formula, space group, functional, result
Zr4V4W3Re, C2/m, AM05, enthalpy of formation -0.2 eV per atom
Cr2MoO9, P4/mmm, DFT-PBEsol, theoretical density 3.884 g/cm³; average nearest-neighbor distance 1.812 Å; unit cell dimension a 3.671 Å; unit-cell parameter c 10.91 Å; ⟨d⟩ from the Cr site to its 6 NNs 1.817 Å